Simulation summary

crystal, symmetry, functional, static SHG coefficient d for parallel polarizations in the optimal direction [pm/V], powder d_eff in the static limit [pm/V]
Pb2ZrTiO6, "R3m, No. 160", "r²SCAN, static, by perturbation theory", 14.82, 8.37
RbGeSbO5, "Pna21, No. 33", "r²SCAN, static, by perturbation theory", 0.24, 0.14
PbZrMoO6, "R3m, No. 160", "r²SCAN, static, by perturbation theory", 22.22, 15.30
CsLiBe2I3BrCl2, "C2, No. 5", "r²SCAN, static, by perturbation theory", 0.54, 0.35